Computed values

Formula, Symmetry, System, Method, Real part of the complex refractive index at 589 nm with excitonic effects, observed
orthorhombic zinc silicon nitride, -, +1.8% shear deformation between [001] and [100], HSE06+BSE, 2.300, "ZnSiN2 (Pna21): refractive index 2.205 (film, at 676.4 nm, along c, TE max guided mode, assumed to be n_z)"
tetragonal MgO6SiY2, "I4/m, no. 87", -, HSE06+BSE, 2.085, -
monoclinic AlBN2, "Pc, no. 7", uniaxial strain ∥ [001]: +1%, G0W0+BSE, 2.229, -
orthorhombic Cd2O4Zr, "Pbam, no. 55", -, HSE06+BSE, 2.293, -